Simulation summary

With r2SCAN+rVV10, we obtain for the reaction Ge-Se + H2 → Ge-H + H-Se of one molecule with one Ge-Se bond in GeSe glass (reactant geometry with the molecule by one typical bond, r(Ge–Se) = 2.52 Å, θ(Ge–Se–Ge) = 109°, CN(attacked Ge) = 3 Se, CN(leaving Se) = 2 Ge) (remark: a learned potential made the glass) a distance from the attacked Ge to the leaving Se of 2.52 Å, a distance from the attacked Ge to the molecule's attacking H of 2.95 Å, a distance from the molecule's attacking H to the transferred H of 0.75 Å and a distance from the leaving Se to the transferred H of 2.64 Å.